Computed values

We ran HISS on the (101) PdAuIn₄ surface in No. 123 (film 3.7 angstroms in thickness) (remark: doubtful) and found that its E_vac − EF is 4.07 eV.
When the (11-20) HfZrCTe surface in No. 164 (film 7.0 angstroms in thickness) is calculated with HSE06 hybrid DFT, the E_vac − EF is 3.92 eV.
We ran BEEF-vdW on the (11-20) ScHf₂Zr₄ surface in No. 166 (film 7.9 angstroms in thickness) and found that its E_vac − EF is 3.35 eV.
When the (10-11) Ag₃CuIn₃ surface in No. 194 (film 7.6 angstroms in thickness) is calculated with r2SCAN+D3(BJ)-ATM, the E_vac − EF is 4.05 eV.
When the (101) MnAl surface in No. 123 (film 10.7 angstroms in thickness) is calculated with HSE06 hybrid DFT (remark: doubtful), the E_vac − EF is 4.64 eV.
When the (001) Au₅Cu₄ surface in No. 139 (film 7.3 angstroms in thickness) is calculated with HSE06 hybrid DFT (remark: doubtful: the k-mesh, or the interpolation on it, may be too coarse), the E_vac − EF is 4.60 eV.
When the (001) V₁₀Co surface in No. 12 (film 11.1 angstroms in thickness) is calculated with HSE06 hybrid DFT, the E_vac − EF is 3.91 eV.
We ran r2SCAN+D3(BJ)-ATM on the (101) surface of Sr2YCu3O6 in P4/mmm (7.1 Å film) and found that its E_vac − EF is 3.37 eV.
We ran r2SCAN meta-GGA on the (010) surface of NbMoAl6 in C2/m (5.8 Å film) and found that its E_vac − EF is 4.39 eV.
When a film with its surfaces parallel to the (100) planes of Sc₂Al₃Ge₂ (≈10-Å-thick layer, indices in the ordered crystal's lattice basis) is calculated with r2SCAN meta-GGA, the E_vac − EF is 4.01 eV.
We ran r2SCAN meta-GGA on the (110) ZrAg₂In surface in No. 99 (film 9.0 angstroms in thickness) and found that its E_vac − EF is 4.03 eV.
We ran vdW-DF3-opt1 on the (100) HfNb₂Mo₈ surface in No. 12 (film 7.8 angstroms in thickness) and found that its E_vac − EF is 4.13 eV.
When the (110) Zr₃CAs surface in No. 63 (film 6.6 angstroms in thickness) is calculated with DFT (PBEsol), the E_vac − EF is 3.28 eV.
We ran WC on the (110) surface of Ca2LaZn3 in P4/mmm (10.2 Å film) and found that its E_vac − EF is 1.92 eV.
When the (10-10) Sc₃CuZn₃Si₂ surface in No. 189 (film 22.1 angstroms in thickness) is calculated with r2SCAN+D3(BJ), the E_vac − EF is 3.44 eV.
When a film with its surfaces parallel to the (001) planes of YFe₄Sn₆ (~9 Å thick, indexed on the ordered crystal's axes, outermost Sn replaced by Pb) is calculated with HISS (remark: doubtful), the E_vac − EF is 4.15 eV.
We ran DFT (PBEsol) on a (100) film of Ca3Mg2Al7 (about 14 Å thick (on the ordered crystal's own axes), with Cd for the outermost Al) (remark: doubtful: a label or description may not fit the structure that was computed) and found that its E_vac − EF is 3.47 eV.
We ran PBEsol+D3 on As_Se (3-fold site) in a sheet of Bi₂Sb₂Se₃Te₃ (substituted fraction x = 1/6) (remark: doubtful) and found that its E_vac − EF is 5.29 eV.
We ran HSE06 hybrid DFT on the (11-20) Ti₂PdN surface in No. 166 (film 7.3 angstroms in thickness) and found that its E_vac − EF is 3.42 eV.
When the (110) Y₃Co₂Zn surface in No. 123 (film 7.1 angstroms in thickness) is calculated with DFT (PBEsol), the E_vac − EF is 3.45 eV.
When the (100) CoPtCu surface in No. 107 (film 10.6 angstroms in thickness) is calculated with N12, the E_vac − EF is 4.41 eV.
When a (100) film of Au2Ag12In5 (about 13 Å thick (on the ordered crystal's own axes)) is calculated with HSE06 hybrid DFT, the E_vac − EF is 4.17 eV.
When a film with its surfaces parallel to the (010) planes of TaPd₆Cu₅ (~12 Å slab cut parallel to {110} of the tetragonal parent structure, with Au occupying the outermost Cu sites) is calculated with OFR2, the E_vac − EF is 4.85 eV.
When the (101) NaPoSe₂ surface in No. 141 (film 10.7 angstroms in thickness) is calculated with HSE06 hybrid DFT, the E_vac − EF is 4.00 eV.
We ran DFT-LDA on the (001) SrSi2-type BaSi₂ surface (film 11.7 angstroms in thickness) and found that its E_vac − EF is 3.22 eV.
We ran HSE03 on the (110) Nb₅Cr₄Fe surface in No. 123 (film 4.3 angstroms in thickness) and found that its E_vac − EF is 4.32 eV.
When the (001) surface of Pd2InSb in P21/c (9.2 Å film) is calculated with HSE06 hybrid DFT, the E_vac − EF is 4.42 eV.
We ran DFT-LDA on the (11-20) NaCrSe₂ surface in No. 160 (film 5.6 angstroms in thickness) and found that its E_vac − EF is 4.26 eV.
When the (110) surface of CaRu2Ga3 in Cmcm (18.1 Å film) is calculated with HSE06 hybrid DFT, the E_vac − EF is 3.81 eV.
When the (010) surface of Ca2RuSi2 in C2/m (8.5 Å film) is calculated with r2SCAN meta-GGA, the E_vac − EF is 3.33 eV.
We ran DFT (PBEsol) on the (110) Y₂ZnIn surface in No. 225 (film 5.1 angstroms in thickness) and found that its E_vac − EF is 3.51 eV.
When the (110) Ta₂VW₃ surface in No. 123 (film 6.7 angstroms in thickness) is calculated with r2SCAN meta-GGA, the E_vac − EF is 4.86 eV.